1. orthorhombic BiCoS (Pmn21, #31), biaxially strained by +2.25% in the (010) plane, cell otherwise fixed: HSE energy relative to the unstrained cell 13.62 meV/atom, mean in-plane stress, positive in tension 5.045 GPa
2. rhombohedral MgSe (R3m, #160), under uniaxial strain of +1% in the [1-100] direction: revTPSS energy relative to the unstrained cell 0.359 meV/atom, uniaxial stress, positive in tension 0.441 GPa
3. tetragonal GaCo2Sc3 (P4/mmm, #123), uniaxial strain ∥ [001]: -3.6%, transverse dimensions constant: GGA-PBEsol (remark: doubtful) energy relative to the unstrained cell 10.27 meV/atom
4. orthorhombic ordered Ga0.5Al0.5BSb2 (Pmm2, #25), +3% (001) biaxial strain: LDA energy relative to the unstrained cell 15.63 meV/atom, mean in-plane stress, positive in tension 3.600 GPa
5. Pb4SnS4Se (R-3m), -2% biaxial strain in the (0001) plane: r²SCAN energy relative to the unstrained cell 5.637 meV/atom, mean in-plane stress, positive in tension -1.711 GPa
6. orthorhombic Sr2GeO4 (Ama2, #40), -1% (010) biaxial strain: GGA-PBEsol energy relative to the unstrained cell 0.952 meV/atom, mean in-plane stress, positive in tension -1.000 GPa
7. tetragonal ordered Ga0.75Al0.25N (I-42m, #121), +1.2% (001) biaxial strain: PET-MAD-S 1.6 (machine-learned potential) energy relative to the unstrained cell 2.691 meV/atom, mean in-plane stress, positive in tension 3.184 GPa
8. monoclinic W2ZrS5Se (Cm, #8), +0.75% (001) biaxial strain: rVV10 energy relative to the unstrained cell 0.808 meV/atom, mean in-plane stress, positive in tension 0.826 GPa
9. trigonal In2Ca2S5 (P-3m1, #164), -0.8% (0001) biaxial strain: PET-MAD-S 1.6+D3(BJ) (machine-learned potential) energy relative to the unstrained cell 1.005 meV/atom, mean in-plane stress, positive in tension -0.819 GPa
10. Rh2O3(II)-type In2O3, +3% (001) biaxial strain: GGA-PBEsol energy relative to the unstrained cell 18.71 meV/atom, mean in-plane stress, positive in tension 7.829 GPa
11. orthorhombic ordered InP0.2As0.4Sb0.4 (Imm2, #44), strained +3.6% in shear between [100] and [001]: GGA-PBEsol energy relative to the unstrained cell 3.888 meV/atom, shear stress 1.157 GPa
12. ceria (CeO2) (Fm-3m), +3% shear strain between [001] and [110]: optB88-vdW energy relative to the unstrained cell 0.658 meV/atom, shear stress 0.588 GPa
13. trigonal ordered Mg0.5Zn0.5O (P-3m1, #164), uniaxial strain ∥ [0001]: +1%, transverse dimensions constant: r²SCAN energy relative to the unstrained cell 0.963 meV/atom, uniaxial stress, positive in tension 3.415 GPa
14. trigonal WNbSiC3 (P3m1, #156), +0.8% (10-10) biaxial strain: PET-OMat-S (machine-learned potential) energy relative to the unstrained cell 1.538 meV/atom, mean in-plane stress, positive in tension 2.672 GPa
15. Al2In2PAsSb2 (Fmm2), +2% uniaxial strain along [100]: GGA-PBEsol energy relative to the unstrained cell 2.606 meV/atom, uniaxial stress, positive in tension 1.497 GPa
16. Sc2O2Se (P-3m1), -1% uniaxial strain along [0001]: rVV10 energy relative to the unstrained cell 0.844 meV/atom, uniaxial stress, positive in tension -1.746 GPa
17. orthorhombic TiNa2K2Te4 (C222, #21), +1% (100) biaxial strain: r²SCAN energy relative to the unstrained cell 0.361 meV/atom, mean in-plane stress, positive in tension 0.141 GPa
18. orthorhombic Sn2CaSe3 (Immm, #71), strained +1.5% in shear between [001] and [010]: GGA-PBEsol energy relative to the unstrained cell 0.315 meV/atom, shear stress 0.254 GPa
19. AuIn2 (Fm-3m), +1.6% uniaxial strain along [111]: PET-OMAD-S (machine-learned potential) energy relative to the unstrained cell 0.828 meV/atom, uniaxial stress, positive in tension 0.736 GPa
20. monoclinic NbTlOBr4 (C2, #5), strained +3.6% in shear between [010] and [100]: rVV10 energy relative to the unstrained cell 1.296 meV/atom, shear stress 0.418 GPa
21. tetragonal Si5CGe4 (I-4m2, #119), strained +2.4% in shear between [110] and [001]: HSE03 energy relative to the unstrained cell 2.786 meV/atom, shear stress 1.980 GPa
22. SnHfO3 (R3m), -4.5% biaxial strain in the (0001) plane, other dimensions held: mBEEF energy relative to the unstrained cell 77.27 meV/atom, mean in-plane stress, positive in tension -20.32 GPa
23. rhombohedral Al2In2Sc3N7 (R-3m, #166), -2% (0001) biaxial strain: GGA-PBEsol energy relative to the unstrained cell 13.87 meV/atom, mean in-plane stress, positive in tension -10.71 GPa
24. rhombohedral TiHf2N2 (R-3m, #166), strained +1.12% in shear between [0001] and [1-100]: r²SCAN energy relative to the unstrained cell 0.670 meV/atom, shear stress 1.445 GPa
25. stannite-type SnCdCu2Te4, under uniaxial strain of +0.75% in the [100] direction: r²SCAN energy relative to the unstrained cell 0.189 meV/atom, uniaxial stress, positive in tension 0.268 GPa
26. orthorhombic ordered Cd0.4Zn0.6S0.4Se0.6 (Imm2, #44), uniaxial strain ∥ [010]: -2.25%, transverse dimensions constant: r²SCAN energy relative to the unstrained cell 3.923 meV/atom, uniaxial stress, positive in tension -2.402 GPa
27. tetragonal Hf2Ge (I4/mcm, #140), -2% (001) biaxial strain: HSE (remark: doubtful) energy relative to the unstrained cell 12.45 meV/atom
28. tetragonal Cu8Ir (I4/mmm, #139), under uniaxial strain of -1.5% in the [110] direction: PET-MAD-S 1.6 (machine-learned potential) energy relative to the unstrained cell 0.649 meV/atom, uniaxial stress, positive in tension -1.136 GPa
29. monoclinic Ga4SiO8 (C2/m, #12), +3% (001) biaxial strain: r²SCAN energy relative to the unstrained cell 20.61 meV/atom, mean in-plane stress, positive in tension 10.29 GPa
30. orthorhombic AlGa5P4Sb2 (Pmm2, #25), -0.75% (001) biaxial strain: GGA-PBEsol energy relative to the unstrained cell 0.941 meV/atom, mean in-plane stress, positive in tension -0.894 GPa
31. rhombohedral KAcSe2 (R-3m, #166), -1% (0001) biaxial strain: PET-MAD-S 1.6 (machine-learned potential) energy relative to the unstrained cell 1.626 meV/atom, mean in-plane stress, positive in tension -0.778 GPa
32. zinc-blende GaN (F-43m, #216), under uniaxial strain of +2.25% in the [111] direction: WC energy relative to the unstrained cell 6.370 meV/atom, uniaxial stress, positive in tension 7.919 GPa